Computed values

- dication [Sc(C6H5O2)(H2O)6]²⁺ in water, pentagonal bipyramidal, singlet, ligand bound by 1 phenolic O, protonated at phenolic O; ligand, in any protonation state: catecholate: B3LYP-D4/C-PCM with no outer waters scandium–phenolic O bond length 1.918 Å, shortest Sc–Ow bond distance 2.214 Å, longest Sc–O(H2O) bond 2.273 Å